Calculated properties

PET-MAD-S 1.6 (machine-learned potential) gives anti-CdCl2-type Cs2O (+2.4% (0001) biaxial strain, out-of-plane dimension fixed) (remark: doubtful: it relaxed to a cell whose proportions differ from the given one's by over 8%) a lowest optical phonon at the zone centre (negative if imaginary) of 52.45 cm⁻¹.